{"formula": "tetragonal rutile SnO2", "case": "H(i)-Vac(Sn), charge -2, spin 1/2, about C1 symmetry, nucleus: Sn with 6 O at 2.06 to 2.08 Å, 3.58 Å from the atom with the most spin", "xc": "HSE06", "remark": "the isotropic part lacks core polarization", "isotropic ¹¹⁹Sn hyperfine coupling constant A_iso [MHz]": 20.8, "A_dip(¹¹⁹Sn) (A∥ = A_iso + 2A_dip) [MHz]": -0.81}